Simulation summary

Formula & Symmetry & Method & Remark & Crystal density [g cm⁻³] \\
\hline
Ca2 Fe1 O4 & Cmce, No. 64 & r2SCAN+U & - & 3.98 \\
Bi2 Cr1 O6 & Aea2, No. 41 & r2SCAN & - & 7.55 \\
Al2 Ba1 Ni2 & P4/nmm, No. 129 & r2SCAN & - & 5.04 \\
Ba2 Mg1 Pd4 Sn3 & P$\bar{4}$m2, No. 115 & r2SCAN & - & 7.39 \\
C4H6AgN3 & I-42d & r2SCAN+rVV10 & - & 2.50 \\
Cu5 S4 Sc1 & Immm, No. 71 & r2SCAN & - & 5.17 \\
Ba2 In1 N1 Rh1 & P4/mmm, No. 123 & r2SCAN+rVV10 & elastically unstable & 6.37 \\
Ba3 Bi1 N2 & Cmcm, No. 63 & r2SCAN+rVV10 & - & 5.89 \\